Computed values

At the ωB97M-V/SMD//B3LYP-D4 level, the intermediate in the aqueous cleavage of the In-P bond of In(OH)2(H2O)-PH2 (a cluster model of InP) by acid hydrolysis with H3O⁺ (2 further explicit waters, etchant at 1 mol/L, hydrolysis; at this point: with the bond whole and no new group other than water on the metal) shows a WBI of the In–P bond to the leaving group of 0.48, an IAO partial charge of the central In of 1.49 e and an intrinsic atomic orbital (IAO) charge of the departing phosphorus of 0.21 e.